Compound & Case & Theory & Remark & Result \\
\hline
gaseous GeEt3Cl⁻ & doublet, anion of: chlorotriethylgermane & ωB97X-D3(BJ) & the ion is at best metastable & charge on the Ge atom from Hirshfeld population analysis (HPA) 0.22 e; least positive Hirshfeld charge on one ethyl ligand -0.23 e; most positive Hirshfeld charge on one ethyl ligand -0.22 e; charge on the Cl atom from Hirshfeld population analysis (HPA) -0.54 e; Hirshfeld spin population on the Ge atom 0.56; lowest Hirshfeld spin population on one ethyl ligand 0.05 \\
gaseous GeCl3 & name: trichlorogermyl radical & ωB97X-D3(BJ) & - & charge on the Ge atom from Hirshfeld population analysis (HPA) 0.38 e; Hirshfeld partial charge on each chlorine atom -0.12 e; Hirshfeld spin population on the Ge atom 0.59; integrated spin density on each Cl atom (Hirshfeld partitioning) 0.14 \\
gaseous GeEtCl2⁺ & singlet, cation of: dichloro(ethyl)germanium & ωB97X-D3(BJ) & - & charge on the Ge atom from Hirshfeld population analysis (HPA) 0.68 e; Hirshfeld charge on the ethyl group 0.22 e; Hirshfeld partial charge on each chlorine atom 0.05 e \\
gaseous GeH2MeCl & name: chloro(methyl)germane & ωB97X-D3(BJ) & - & charge on the Ge atom from Hirshfeld population analysis (HPA) 0.35 e; Hirshfeld charge on each terminal H atom bonded to the central Ge -0.05 e; Hirshfeld charge of the methyl ligand -0.05 e; charge on the Cl atom from Hirshfeld population analysis (HPA) -0.20 e \\
gaseous GeMe3(OCH2CF3) & name: trimethyl(2,2,2-trifluoroethoxy)germane & ωB97X-D3(BJ) & - & charge on the Ge atom from Hirshfeld population analysis (HPA) 0.47 e; Hirshfeld group charge of each methyl ligand -0.08 e; Hirshfeld charge on the 2,2,2-trifluoroethoxo ligand -0.23 e \\
gaseous GeF2Br⁺ & singlet, cation of: bromodifluorogermyl radical & ωB97X-D3(BJ) & - & charge on the Ge atom from Hirshfeld population analysis (HPA) 0.93 e; Hirshfeld partial charge on each fluorine atom -0.10 e; charge on the Br atom from Hirshfeld population analysis (HPA) 0.27 e \\
gaseous GeMe2(NH2)⁻ & singlet, anion of: amidodimethylgermanium & ωB97X-D3(BJ) & - & charge on the Ge atom from Hirshfeld population analysis (HPA) -0.11 e; least positive methyl ligand charge (Hirshfeld) -0.30 e; q_max (Hirshfeld, single CH3 ligand) -0.28 e; Hirshfeld group charge q(NH2) of the amido ligand -0.30 e \\
gaseous GeCl3(NMe2) & name: trichloro(dimethylamino)germane & ωB97X-D3(BJ) & - & charge on the Ge atom from Hirshfeld population analysis (HPA) 0.45 e; minimum Hirshfeld charge on a single Cl atom -0.15 e; highest Hirshfeld charge on any Cl atom -0.12 e; net Hirshfeld charge on the dimethylamide ligand -0.06 e \\
gaseous GeBrI & name: bromoiodogermylene & ωB97X-D3(BJ) & - & charge on the Ge atom from Hirshfeld population analysis (HPA) 0.30 e; charge on the Br atom from Hirshfeld population analysis (HPA) -0.17 e; charge on the I atom from Hirshfeld population analysis (HPA) -0.13 e \\
gaseous Ge(NCO)4 & name: tetrakis(isocyanato)germane & ωB97X-D3(BJ) & - & charge on the Ge atom from Hirshfeld population analysis (HPA) 0.70 e; Hirshfeld charge on each isocyanato ligand -0.17 e \\
gaseous GeMe(OMe)⁺ & doublet, cation of: methoxo(methyl)germanium & ωB97X-D3(BJ) & - & charge on the Ge atom from Hirshfeld population analysis (HPA) 0.76 e; Hirshfeld charge of the methyl ligand 0.19 e; Hirshfeld charge of the OMe group 0.05 e; Hirshfeld spin population on the Ge atom 0.57; Hirshfeld-partitioned spin population of the methyl fragment 0.28; methoxido ligand spin population from Hirshfeld analysis 0.16 \\
gaseous GeH2Me⁻ & singlet, anion of: dihydrido(methyl)germanium & ωB97X-D3(BJ) & - & charge on the Ge atom from Hirshfeld population analysis (HPA) -0.35 e; Hirshfeld charge on each terminal H atom bonded to the central Ge -0.17 e; Hirshfeld charge of the methyl ligand -0.31 e \\
gaseous GeFI3⁺ & doublet, cation of: fluorotriiodogermane & ωB97X-D3(BJ) & - & charge on the Ge atom from Hirshfeld population analysis (HPA) 0.40 e; charge on the F atom from Hirshfeld population analysis (HPA) -0.18 e; minimum Hirshfeld charge on a single I atom 0.18 e; highest Hirshfeld charge on any I atom 0.30 e; Hirshfeld spin population on the Ge atom 0.01; Hirshfeld spin population on the F atom 0.00 \\
gaseous GeH2F⁻ & singlet, anion of: fluorogermyl radical & ωB97X-D3(BJ) & - & charge on the Ge atom from Hirshfeld population analysis (HPA) -0.26 e; Hirshfeld partial charge on each hydrogen atom -0.18 e; charge on the F atom from Hirshfeld population analysis (HPA) -0.39 e \\
gaseous GeCl2(OH2)⁺ & doublet, cation of: aquadichlorogermanium & ωB97X-D3(BJ) & - & charge on the Ge atom from Hirshfeld population analysis (HPA) 0.57 e; Hirshfeld partial charge on each chlorine atom 0.01 e; Hirshfeld charge on the aqua ligand 0.40 e; Hirshfeld spin population on the Ge atom 0.59; integrated spin density on each Cl atom (Hirshfeld partitioning) 0.18; Hirshfeld spin population on the aqua ligand 0.05 \\
gaseous Ge(vinyl) & name: vinylgermanium & ωB97X-D3(BJ) & - & charge on the Ge atom from Hirshfeld population analysis (HPA) 0.15 e; Hirshfeld partial charge on the CH=CH2 group -0.15 e; Hirshfeld spin population on the Ge atom 0.87; Hirshfeld α − β electron population of the CH=CH₂ ligand 0.13 \\